DFT results

## In2Nb3F9 (space group C2/m, no. 12)
r2SCAN + SOC results
spin splitting of the valence band: 0.00 meV
spin-splitting parameter α of the valence band: 0.00 eV Å
SOC-induced conduction-band spin splitting: 0.00 meV
coefficient α of the linear-in-k spin splitting in the conduction band: 0.00 eV Å

## K2NiP2 (space group Cmcm, no. 63)
r2SCAN + SOC results
spin splitting of the valence band: 0.00 meV
spin-splitting parameter α of the valence band: 0.00 eV Å
SOC-induced conduction-band spin splitting: 0.00 meV
coefficient α of the linear-in-k spin splitting in the conduction band: 0.00 eV Å

## Mg7Si8O22(O2) (space group C2/m, no. 12)
r2SCAN + SOC results
spin splitting of the valence band: 0.00 meV
spin-splitting parameter α of the valence band: 0.00 eV Å
SOC-induced conduction-band spin splitting: 0.00 meV
coefficient α of the linear-in-k spin splitting in the conduction band: 0.00 eV Å

## RuP4 (space group C2/c, no. 15)
r2SCAN + SOC results
spin splitting of the valence band: 0.00 meV
spin-splitting parameter α of the valence band: 0.00 eV Å
SOC-induced conduction-band spin splitting: 0.00 meV
coefficient α of the linear-in-k spin splitting in the conduction band: 0.00 eV Å

## MgAs2Te4 (space group R-3m, no. 166)
r2SCAN + SOC results
spin splitting of the valence band: 0.00 meV
spin-splitting parameter α of the valence band: 0.00 eV Å
SOC-induced conduction-band spin splitting: 0.00 meV
coefficient α of the linear-in-k spin splitting in the conduction band: 0.00 eV Å

## C9H16ClNO5 (space group P-1, no. 2)
r2SCAN + SOC results
spin splitting of the valence band: 0.00 meV
spin-splitting parameter α of the valence band: 0.00 eV Å
SOC-induced conduction-band spin splitting: 0.00 meV
coefficient α of the linear-in-k spin splitting in the conduction band: 0.00 eV Å

## C36H34N2 (space group P-1, no. 2)
r2SCAN + SOC results
spin splitting of the valence band: 0.00 meV
spin-splitting parameter α of the valence band: 0.00 eV Å
SOC-induced conduction-band spin splitting: 0.00 meV
coefficient α of the linear-in-k spin splitting in the conduction band: 0.00 eV Å

## KBiCl6 (space group P1)
r2SCAN + SOC results
spin splitting of the valence band: 5 meV
SOC-induced conduction-band spin splitting: 170 meV

## Rb2Ag(SCN)3 (space group P21/c, no. 14)
r2SCAN + SOC results
spin splitting of the valence band: 0.00 meV
spin-splitting parameter α of the valence band: 0.00 eV Å
SOC-induced conduction-band spin splitting: 0.00 meV
coefficient α of the linear-in-k spin splitting in the conduction band: 0.00 eV Å

## K3Ac2BiS6 (space group C2/m, no. 12)
r2SCAN + SOC results
spin splitting of the valence band: 0.00 meV
spin-splitting parameter α of the valence band: 0.00 eV Å
SOC-induced conduction-band spin splitting: 0.00 meV
coefficient α of the linear-in-k spin splitting in the conduction band: 0.00 eV Å

## Li2Rh2GeO6 (space group C2/m, no. 12)
r2SCAN + SOC results
spin splitting of the valence band: 0.00 meV
spin-splitting parameter α of the valence band: 0.00 eV Å
SOC-induced conduction-band spin splitting: 0.00 meV
coefficient α of the linear-in-k spin splitting in the conduction band: 0.00 eV Å

## NH4C2HO4 (space group P21/c)
r2SCAN + SOC results
spin splitting of the valence band: 0.00 meV
spin-splitting parameter α of the valence band: 0.00 eV Å
SOC-induced conduction-band spin splitting: 0.00 meV
coefficient α of the linear-in-k spin splitting in the conduction band: 0.00 eV Å

## TlCdO(PO4) (space group C2/c, no. 15)
r2SCAN + SOC results
spin splitting of the valence band: 0.00 meV
spin-splitting parameter α of the valence band: 0.00 eV Å
SOC-induced conduction-band spin splitting: 0.00 meV
coefficient α of the linear-in-k spin splitting in the conduction band: 0.00 eV Å

## Na3Ba3Sb2As (space group P-62m, no. 189)
r2SCAN + SOC results
spin splitting of the valence band: 0.00 meV
SOC-induced conduction-band spin splitting: 0.00 meV

## Tl2Ca2O5 (space group Cmc21, no. 36)
r2SCAN + SOC results
spin splitting of the valence band: 2 meV
SOC-induced conduction-band spin splitting: 0.00 meV

## SrYSe2F (space group P4/nmm, no. 129)
r2SCAN + SOC results
spin splitting of the valence band: 0.00 meV
spin-splitting parameter α of the valence band: 0.00 eV Å
SOC-induced conduction-band spin splitting: 0.00 meV
coefficient α of the linear-in-k spin splitting in the conduction band: 0.00 eV Å

## Rb2TeO3 (space group P-3, no. 147)
r2SCAN + SOC results
spin splitting of the valence band: 0.00 meV
spin-splitting parameter α of the valence band: 0.00 eV Å
SOC-induced conduction-band spin splitting: 0.00 meV
coefficient α of the linear-in-k spin splitting in the conduction band: 0.00 eV Å

## orthorhombic BiSbSe3 (space group Pnma)
r2SCAN + SOC results
spin splitting of the valence band: 0.00 meV
spin-splitting parameter α of the valence band: 0.00 eV Å
SOC-induced conduction-band spin splitting: 0.00 meV
coefficient α of the linear-in-k spin splitting in the conduction band: 0.00 eV Å

## TlGaGeF6 (space group C2, no. 5)
r2SCAN + SOC results
spin splitting of the valence band: 5 meV
SOC-induced conduction-band spin splitting: 150 meV
coefficient α of the linear-in-k spin splitting in the conduction band: 0.72 eV Å

## RbNaPtH6 (space group P312)
r2SCAN + SOC results
spin splitting of the valence band: 140 meV
spin-splitting parameter α of the valence band: 0.47 eV Å
SOC-induced conduction-band spin splitting: 0.00 meV
coefficient α of the linear-in-k spin splitting in the conduction band: 0.06 eV Å

## La2Te4SO14 (space group P-1, no. 2)
r2SCAN + SOC results
spin splitting of the valence band: 0.00 meV
spin-splitting parameter α of the valence band: 0.00 eV Å
SOC-induced conduction-band spin splitting: 0.00 meV
coefficient α of the linear-in-k spin splitting in the conduction band: 0.00 eV Å

## YAlTe3 (space group Ama2, no. 40)
r2SCAN + SOC results
spin splitting of the valence band: 2 meV
spin-splitting parameter α of the valence band: 0.10 eV Å
SOC-induced conduction-band spin splitting: 0.00 meV
coefficient α of the linear-in-k spin splitting in the conduction band: 0.24 eV Å

## Cu2CdGeSe2S2 (space group Fmm2, no. 42)
r2SCAN + SOC results
spin splitting of the valence band: 17 meV
spin-splitting parameter α of the valence band: 0.63 eV Å
SOC-induced conduction-band spin splitting: 8 meV
coefficient α of the linear-in-k spin splitting in the conduction band: 0.49 eV Å

## RhSbSe (space group P213, no. 198)
r2SCAN + SOC results
spin splitting of the valence band: 72 meV
SOC-induced conduction-band spin splitting: 17 meV